DFT results

With GGA-PBEsol, we obtain for an SnS-type monolayer of SnSiSSe (Si and Se above, Sn and S below) (uniform polarization reversal at fixed lattice) (remark: not checked against measurements) a switching barrier of 55.84 meV per 4-atom cell.
Calculations on a Janus monolayer of SnS-type SnGeSe<sub>2</sub> with the GeSe half above and the SnSe half below (uniform P reversal, clamped lattice) with LDA (remark: not checked against measurements) yield a switching barrier of 29.24 meV per 4-atom cell.